BaGe3O4 (space group P-62c), +2.4% biaxial strain in the (10-10) plane, other dimensions held | PBEsol | mean electron mass 0.45 electron masses
Ca2ScBiO6 (space group R-3) | HSE06 | mean electron mass 0.73 electron masses
KNbO3 (space group Amm2), +3% shear strain between [001] and [100] | PBEsol (remark: doubtful: the cells may differ in a second way, such as a distortion that only some of them made, so their differences needn't come from the stated change) | mean electron mass 0.52 electron masses
Mg4Zn3O7 (space group R-3m), -3% biaxial strain in the (0001) plane, other dimensions held | LDA | mean electron mass 0.34 electron masses
Ga2P2SnO8 (space group P-3) | r2SCAN+rVV10 | mean electron mass 1.21 electron masses
C4H10Br2CuN10 (space group P-1), at 8 GPa | LDA (remark: doubtful) | mean electron mass 3.26 electron masses
LaY2Sc3O9 (space group Cm) | r²SCAN | mean electron mass 1.09 electron masses
Ag2CdSiSe3Te (space group Cm), at 1 GPa | PBEsol (remark: doubtful: the gap is so narrow that the bands may be inverted) | mean electron mass 0.07 electron masses
BaSr2Ti3O9 (space group P-3m1), +1.6% uniaxial strain along [11-20] | r²SCAN (remark: doubtful: the result may have an error that comes from the set-up or the analysis) | mean electron mass 0.62 electron masses
ZnNi2Br6 (space group P-31m) | HLE16 (remark: doubtful) | mean electron mass 1.90 electron masses
LiBaBiICl5 (space group P1) | r²SCAN | mean electron mass 0.77 electron masses
Y3NbO7 (space group Cmcm) | r2SCAN+D3(BJ) (remark: doubtful) | mean electron mass 2.00 electron masses
CaPdO3 (space group P63/mmc), at 4 GPa | PBEsol | mean electron mass 0.83 electron masses
AsS3F (space group Pc), on the lattice of PS3F | GLLB-SC | mean electron mass 1.21 electron masses
C6H12N2S4 (space group P-1), at 2 GPa | LDA (remark: doubtful: the gap is so narrow that the bands may be inverted) | mean electron mass 0.48 electron masses
Cs2Ba2AsSb (space group P4mm) | r²SCAN | mean electron mass 0.30 electron masses
TlKS (space group Pnma) | LDA (remark: doubtful: it relaxed to a cell whose proportions differ from the given one's by over 8%) | mean electron mass 0.55 electron masses
LaLuAl2O6 (space group P4/mmm), at 3 GPa | PBEsol | mean electron mass 0.48 electron masses
Sn3GeO8 (space group Pmmm), -0.5% biaxial strain in the (010) plane | mBJ | mean electron mass 0.27 electron masses
Mg4CdZnS6 (space group P2/m) | TASK | mean electron mass 0.38 electron masses
CB4Cl6O (space group R3m), +4.5% shear strain between [11-20] and [0001] | LDA (remark: doubtful: the result may have an error that comes from the set-up or the analysis) | mean electron mass 1.93 electron masses
MgLa2O4 (space group Cmce), on the lattice of MgIn2O4 | LAK | mean electron mass 0.75 electron masses
LaLuV2O8 (space group I-4m2), -0.8% biaxial strain in the (100) plane | PBEsol | mean electron mass 1.14 electron masses
KLaSSe (space group R3m) | PBEsol+SOC | mean electron mass 0.64 electron masses